First-principles data

crystal, symmetry, system, functional, remark, result
O-Ru(EtCp)* on amorphous Ta2O5 (4.7 OH nm⁻²) formed from Ru(EtCp)2 and O-H* by EtCpH elimination, -, "reaction Ru(EtCp)* + H2 → RuH(EtCp)* + H* (with that H on an atom that held the fragment), A = 1.27 nm², P = 10 Pa", transition-state theory on ωB97M-V//r2SCAN+rVV10, not checked against measurements; one patch of a glass that a learned potential made; the slab has a lower form, log10 of the reverse rate constant in s⁻¹ (250 °C) 7.7
low-density a-InGaZnO4 model with ρ = 4.75 g·cm⁻³, -, "Ga atom (bonded to 4 O; 3.66 Å from the defect) at interstitial H (charge +1; as a hydroxyl; nearest metals Ga at 2.5 Å, In at 2.8 Å, In at 2.9 Å, In at 3.0 Å and In at 3.0 Å)", HSE06 on r2SCAN geometries, such values missed their lab check; a learned potential made the glass; includes a lasting rearrangement of the glass, quadrupole coupling C_Q of ⁷¹Ga 22.5 MHz
gas-phase dissociation HfMeCl → HfMe + Cl, -, -, CCSD(T)//ωB97X-D3(BJ), not checked against measurements; spin-contaminated, bond dissociation energy at 0 K 5.13 eV
pristine m-HfO2(-111), -, "ordered monolayer of the carboxylic acid C12H24O3 (R-COOH → RCOO* + H*, R = 11-hydroxyundecyl, H* on a surface anion), 2.29 molecules/nm², 1 per cell", BEEF-vdW on rev-vdW-DF2 geometries, not checked against measurements, "reaction energy per molecule (from the uncoated surface and the gas, negative if favourable) -2.85 eV"
"molecular O2 trapped interstitially in an amorphous In/Ga/Zn oxide, In:Ga:Zn = 2:1:3", -, "site next to a void, relaxing at q = 0 to triplet O2 with no O–metal bonds, Fermi level at the CBM, referenced to gas-phase O2", r2SCAN, "a learned potential made the glass; not checked against measurements, and a related check on crystals missed; without dispersion; one site in one model", formation energy (charge 0) 0.34 eV; formation energy (charge -2) -0.01 eV
ScSi, #63, "(0 1 0) face, outer planes as cut: Sc/Si/Si/Sc at depths of 0.0/0.6/2.2/2.7 Å, axes: 4.0 × 9.9 × 3.7 Å", RPBE//rev-vdW-DF2, not checked against measurements, work function 2.51 eV
hydroxylated α-cristobalite SiO2(101) with 4.9 single silanols per nm², -, "reaction O-Si(nPr)(OMe)2* + H2O + H2O → O-Si(nPr)(OH)(OMe)* + MeOH + H2O (co-reactant's ligand exchange; following O-H* + Si(nPr)(OMe)3 → O-Si(nPr)(OMe)2* + MeOH; the grafted Si is bonded to one O of the surface), 1.63 nm² slab cell", ωB97M-V//r2SCAN+rVV10 with a CCSD(T) cluster correction, not checked against measurements, "co-adsorption energy of both molecules before reaction (negative if bound) -1.11 eV; reaction energy (from the separated reactants to the separated products) 0.10 eV; reaction energy (from the separated reactants to the adsorbed products, before desorption) -0.89 eV; desorption energy of both gaseous products 1.00 eV"
glassy In2O3, -, "O atom (neighbours In at 2.05 Å (which has 5 O), In at 2.09 Å (5 O), In at 2.17 Å (5 O); 2.78 Å from the defect) at an O vacancy (charge +2; the missing O was bonded to 4 In; nearest metals In at 2.1 Å, In at 2.2 Å, In at 2.9 Å, In at 3.0 Å and In at 3.9 Å)", r2SCAN, "not checked against measurements; a learned potential made the glass; without the cell's charged background, about 0.2 eV higher per unit of positive charge; with the core hole its sign may differ", initial-state O 1s binding-energy shift (relative to its element's mean in the defect-free film) 0.62 eV; initial-state O 1s binding-energy shift (relative to the same atom without the defect) 0.54 eV
Si-terminated tetragonal WSi2(112) with one W atom 5.1 Å below the surface replaced by I, -, -, BEEF-vdW on rescaled rev-vdW-DF2 geometries, "the same calculation in rev-vdW-DF2 missed its lab check on pure metals; metastable, as a structure with a displaced host atom lies lower", "substitution energy (I taken from gaseous HI minus ½ H2, W returned to solid W) 7.57 eV"
sublimation Rh2(cod)2Cl2(s) → Rh2(cod)2Cl2(g), -, "molecular crystal, sp. gr. P21/c, Z(primitive) = 4", rev-vdW-DF2, this method missed its lab check on differences between like compounds; this functional's sublimation energies depend on the pseudopotentials, static sublimation energy (no vibrations) 135.0 kJ/mol; sublimation enthalpy at 298 K (estimated as the static energy minus 2RT) 130.0 kJ/mol; energy to separate the crystal into unrelaxed molecules 152.9 kJ/mol; energy change of a free molecule on relaxing from its shape in the crystal -17.9 kJ/mol
CF4 on the (110) surface of molybdenum, -, -, rev-vdW-DF2, -, zero-point energy change on adsorption 0.02 eV; net Bader charge on the adsorbate -0.05 e; work function change on adsorption (one adsorbate per 1.12 nm²) -0.08 eV; highest harmonic wavenumber of the adsorbate 1189 cm-1
"H-terminated Si(100)-(2×1), one H per surface dimer atom", -, "reaction SiH4 → SiH3* + H* (opening one of the surface's Si-Si bonds), lateral cell area: 1.18 nm²", rev-vdW-DF2//r2SCAN+rVV10, r2SCAN+rVV10 missed its lab check on barriers, activation barrier (from the adsorbed state) 2.25 eV; transition-state energy (relative to the separated reactants) 2.05 eV
"C2H4 on amorphous Si3N4 bearing NH2 and NH at 4.3 and 4.3 per nm², respectively", -, "adsorbed without dissociation, 0.86/nm²", r2SCAN+rVV10, "one small patch, and a learned potential made the glass; the surface is metastable, as it has a lower form; at best metastable, as a reacted form is lower in r2SCAN+rVV10", net Bader charge on the adsorbate -0.01 e; vacuum level shift on adsorption 0.00 eV
gaseous SiS, -, name: silicon monosulfide, ωB97X-D3(BJ), -, Si-S distance 1.917 Å
non-crystalline In-Zn oxide of metal composition In:Zn = 1:2, -, "Zn atom (bonded to 4 O at 1.89 to 2.04 Å), defect-free, melt-quenched sample 1", HSE06 on r2SCAN geometries, such values missed their lab check; a learned potential made the glass, quadrupole coupling C_Q of ⁶⁷Zn -18.9 MHz
"SiH(NMe2)3 adsorbed on Ir(111), with a quarter layer of O in fcc hollows (2×2)", -, "adsorbed without dissociation, 0.98/nm²", vdW-DF2, "at best metastable, as a reacted form is lower in r2SCAN+rVV10", shortest bond from adsorbate H to surface Ir 1.81 Å
C54 Si2Ti, -, "V_Ti-mediated Pt_Ti diffusion, path: the lowest for long-range travel along one line", PBEsol, a rival form or path lies close; not checked against measurements, lowest principal value of the saddle's elastic dipole less the ground state's orientation average (positive if it expands the crystal) -0.8 eV; middle principal value of the saddle's elastic dipole less the ground state's orientation average (positive if it expands the crystal) 7.1 eV; highest principal value of the saddle's elastic dipole less the ground state's orientation average (positive if it expands the crystal) 18.3 eV
Si-N bond breaking by OH⁻(aq) in SiBN modeled as a Si(OH)3-NHBH2 cluster, -, "3 added explicit waters, c(etchant) = 1 mol/L, along the associative path", PBE0-D3(BJ)/SMD//B3LYP-D4, this method missed its lab check; the change with temperature is unreliable; ωB97M-V's Si-N barriers are far below those from measured etch rates, "log10 of the Eyring rate per bond in s⁻¹ (80 °C, 1 mol/L of etchant) 1.7"
AlN, #186, "30° Shockley partial on (0001), Burgers vector 1/3⟨1-100⟩, line along ⟨11-20⟩, glide plane (0001), core structure: shuffle set, without the glide set's core column, dipole array with cores 14 Å apart", HSE06 on r2SCAN geometries, not checked against measurements, "line energy (core, elastic and stacking fault parts, mean of the Al and N cores) 1.767 eV/Å"
isolated neutral K–Ni atom pair, -, "positive sign corresponds to δ+ on Ni, lowest electronic state obtained", scalar-relativistic r2SCAN, -, dipole moment (0.5 Å apart) -3.63 D; dipole moment (0.6 Å apart) 3.32 D; dipole moment (0.7 Å apart) -0.15 D; dipole moment (0.8 Å apart) -0.97 D; dipole moment (0.9 Å apart) -1.32 D; dipole moment (1 Å apart) -1.87 D
the reaction 37/2 Mo(s) + Mo(C6H6)(CO)3(g) → 9 Mo2C(s) + 3/2 MoO2(s) + 3 H2(g), -, -, rev-vdW-DF2, "this method missed its lab check, putting depositions too far uphill", electronic reaction energy -10.18 eV; reaction free energy with each gas at 1 bar (200 °C) -11.51 eV; reaction free energy with each gas at 1 bar (300 °C) -11.59 eV; reaction free energy with each gas at 1 bar (400 °C) -11.70 eV
zinc-blende InP, #216, "Ge_P center, defect charge of -1", HSE06, -, on-site force constant of Ge (in any direction) 11.6 eV/Å²
an isolated pair of neutral Sc and Pb atoms, -, lowest electronic state found, scalar-relativistic r2SCAN, -, highest occupied orbital energy (1.3 Å apart) -3.88 eV; highest occupied orbital energy (1.4 Å apart) -3.54 eV; highest occupied orbital energy (1.5 Å apart) -4.08 eV; highest occupied orbital energy (1.6 Å apart) -4.05 eV; highest occupied orbital energy (1.8 Å apart) -4.06 eV; highest occupied orbital energy (2 Å apart) -4.13 eV
methyl-terminated OSG (SiCOH) with Me/Si ≈ 0.33 (Si30C10O55H30 cell), -, "reaction Si-CH3 + HF → Si-F + CH4 of one molecule with one Si-CH3 bond, for one 1.83 Å Si–C bond selected for low transition-state energy, attacked Si coordinated by 3 O and 1 C, leaving C by 3 H and 1 Si, at 109°, 111° and 113° to the breaking bond", r2SCAN on r2SCAN+rVV10 geometries, not checked against measurements; the glass is a bond-switching model, energy of the molecule beside the bond before it reacts (relative to the free gas and the empty glass) -0.20 eV
gas-phase dissociative ionization e⁻ + SiMeBr → SiMe⁺ + Br + 2 e⁻, -, -, ωB97M-V//ωB97X-D3(BJ), not checked against measurements, thermochemical threshold energy at 0 K 10.65 eV
reaction Al(C2H5)(Cp)* → Al(Cp)* + C2H5* on Al/Rh-terminated RhAl(110), -, -, optB88-vdW//rev-vdW-DF2, the same calculation in rev-vdW-DF2 missed its lab check, activation barrier from the adsorbed reactant 0.91 eV
HfZrO4, P-1, "Gd on Hf's site, an ordered alloy", r2SCAN, this charge state isn't settled, "distance from the Gd atom to its nearest neighbour, O (charge +1) 2.19 Å; displacement of the Gd atom from the lattice site (charge +1) 0.16 Å"
B3BrLa2, #187, r2SCAN-relaxed structure, r2SCAN+SOC, -, "product ρλ of resistivity and mean free path (constant mean free path, along a) 40.9 ×10⁻¹⁶ Ω m²; product ρλ of resistivity and mean free path (constant mean free path, along c) 43.0 ×10⁻¹⁶ Ω m²; product ρλ of resistivity and mean free path (constant mean free path, from the conductivity's mean over directions) 41.6 ×10⁻¹⁶ Ω m²"
Rh, Fm-3m, "Cr on Rh's site next to a vacancy of Rh, in the lowest form on its migration path", RPBE, the same calculation in PBEsol missed its lab check, relaxation volume -6.1 Å³
non-crystalline In-Ga oxide of metal composition In:Ga = 3:1, -, "O atom (bonded to 3 In; to 4 In without the defect; 2.40 Å from the defect) at an O vacancy (charge +2; the missing O was bonded to 3 In and 1 Ga; nearest metals In at 2.4 Å, In at 2.4 Å, In at 2.7 Å, Ga at 3.0 Å and Ga at 3.5 Å)", HSE06 on r2SCAN geometries, such values missed their lab check; a learned potential made the glass; includes a lasting rearrangement of the glass, quadrupole coupling C_Q of ¹⁷O 5.76 MHz
isolated neutral In–Bi atom pair, -, "lowest-lying state found, unrestricted orbitals", scalar-relativistic r2SCAN, -, expectation value of S² (1.5 Å apart) 0.00; expectation value of S² (1.6 Å apart) 0.00; expectation value of S² (1.8 Å apart) 0.00; expectation value of S² (2 Å apart) 0.00; expectation value of S² (2.2 Å apart) 2.01; expectation value of S² (2.4 Å apart) 2.01
aqueous SiF2-O in the ring SiF2O(SiH2O)4, -, "pre-attack state, target bond denoted by the dash", ωB97M-V/SMD//B3LYP-D4, -, Si-O Wiberg bond order (bond to the leaving group) 0.77; intrinsic atomic orbital charge on the central Si 2.08 e; intrinsic atomic orbital charge on the leaving O -1.02 e; HOMO energy -10.875 eV; LUMO energy (may be a diffuse state) 0.789 eV